DFT results

Formula & System & Functional & Remark & Result \\
\hline
hexagonal lanthanum oxide & nitrogen-vacancy pair (N_O–V_O), charge 0, spin 1/2, on the O site with 6 La at a mean 2.73 Å and the O site with 4 La at a mean 2.39 Å, about Cs symmetry, nucleus: La with 7 O at 2.35 to 2.75 Å, 3.82 Å from the atom with the most spin, mean of 2 alike & DD-PBE0 on HSE06 geometries & the isotropic part lacks core polarization & ¹³⁹La isotropic hyperfine coupling constant 11.6 MHz; lanthanum-139 axial hyperfine parameter b (with A∥ = a + 2b) 0.18 MHz \\
a-GaZnO (Ga:Zn = 1:2) & O atom (bonded to 1 Ga and 2 Zn; 3.30 Å from the defect) at an O vacancy (charge 0; the missing O was bonded to 1 Ga and 3 Zn; nearest metals Zn at 1.6 Å, Zn at 1.7 Å, Ga at 1.8 Å, Zn at 2.3 Å and Zn at 3.5 Å) & r²SCAN & not checked against measurements; a learned potential made the glass; with the core hole its sign may differ & initial-state oxygen 1s core-electron binding energy minus its mean value in the film without defects 0.30 eV; ΔE_B(O 1s, initial state) with respect to the same site in the defect-free cell -0.06 eV \\